According to DFT (PBE), Ga2(HPO3)3 [P1] has a computed minimum vertical gap between the valence and conduction bands of 5.11 eV. At the HSE06 hybrid DFT level, monoclinic YPaO4 [C2/m, no. 12] shows a computed minimum vertical gap between the valence and conduction bands of 4.87 eV. According to HSE06 hybrid DFT, triclinic LiSrAgC4 [P1, no. 1] has a computed minimum vertical gap between the valence and conduction bands of 3.80 eV. According to HSE06 hybrid DFT, trigonal HfZr2Se4S2 [P-3m1, no. 164] has a computed minimum vertical gap between the valence and conduction bands of 1.80 eV. According to HSE06 hybrid DFT, triclinic ArCsZnCl3 [P-1, no. 2] has a computed minimum vertical gap between the valence and conduction bands of 6.00 eV. At the DFT (PBE) level, rhombohedral Co3InSnS2 [R-3m, no. 166] shows a computed minimum vertical gap between the valence and conduction bands of 0.38 eV. At the r2SCAN meta-GGA level, delafossite YCuO2 [R-3m, no. 166] shows a computed minimum vertical gap between the valence and conduction bands of 2.95 eV. According to r²SCANh, monoclinic Lu2MgTiO6 [P2_1/c, no. 14] has a computed minimum vertical gap between the valence and conduction bands of 4.87 eV, a density ρ of 7.91 g cm⁻³ and a decomposition energy ΔEd (compound minus competing phases) of -4 meV/atom. According to r2SCAN meta-GGA, (SCl2)(POCl3) [P21/m] has a computed minimum vertical gap between the valence and conduction bands of 2.19 eV. According to r²SCAN+rVV10, Cr2O3F3 [Fdd2] has a computed minimum vertical gap between the valence and conduction bands of 0.38 eV. According to HSE06 hybrid DFT, BaNiF4 [Cmc21] has a computed minimum vertical gap between the valence and conduction bands of 6.18 eV. According to HSE06 hybrid DFT, tetragonal BiHgOBr [P4/nmm, no. 129] has a computed minimum vertical gap between the valence and conduction bands of 1.04 eV.